Within DFT-PBEsol, diffusion of the interstitial H along the Σ19 (331)[1-10] symmetric tilt grain boundary in diamond-cubic Si (charge state 0) (remark: not checked against measurements) is found to have an energy of the segregated defect minus that of the same defect in bulk Si of -0.32 eV.